Simulation summary

r²SCAN ΔSCF gives a-InZnO (In:Zn = 1:5) (melt-quench model no. 5, without defects) (remark: such values missed their lab check; a learned potential made the glass) a mean O 1s − In 3d core-level binding energy difference minus that of crystalline In2O3 of 0.03 eV and a mean O 1s − Zn 2p core-level binding energy difference minus that of crystalline ZnO of -0.42 eV. LAK ΔSCF on r²SCAN geometries predicts that the amorphous phase of In-Ga-Zn-O with 1:2:1 cation stoichiometry (melt-quench model no. 7, without defects) (remark: such values missed their lab check; a learned potential made the glass) has a mean O 1s − In 3d core-level binding energy difference minus that of crystalline In2O3 of 0.28 eV, a change in mean [BE(O 1s) − BE(Ga 2p)] vs. crystalline β-Ga2O3 of -0.16 eV and a mean O 1s − Zn 2p core-level binding energy difference minus that of crystalline ZnO of -0.21 eV. LAK ΔSCF on r²SCAN geometries gives amorphous In-Ga oxide (In:Ga = 1:1) (defect-free, quenched sample 8) (remark: such values missed their lab check; a learned potential made the glass) a mean O 1s − In 3d core-level binding energy difference minus that of crystalline In2O3 of 0.17 eV and a change in mean [BE(O 1s) − BE(Ga 2p)] vs. crystalline β-Ga2O3 of -0.31 eV.